BaBiCuS₂Se (space group No. 63) by vdW-DF2 (remark: doubtful: it includes the strain energy of another functional's geometry) → ΔEf -0.97 eV atom⁻¹
GdHgGa (space group No. 194), +1% uniaxial strain along [1-100] by PBEsol → mean transverse normal strain -0.316 %